DFT results

compound  symmetry  method  result
intermetallic TiNbMn  I4mm  r2SCAN  Ti 3d partial density of states at the Fermi level per eV per Ti atom 0.89; Nb 4d partial density of states at the Fermi level per eV per Nb atom 0.69; Mn 3d partial density of states at the Fermi level per eV per Mn atom 0.70
intermetallic MgNbNi$_4$  F$\bar{4}$3m  r2SCAN  Nb 4d partial density of states at the Fermi level per eV per Nb atom 1.02; Ni 3d partial density of states at the Fermi level per eV per Ni atom 0.68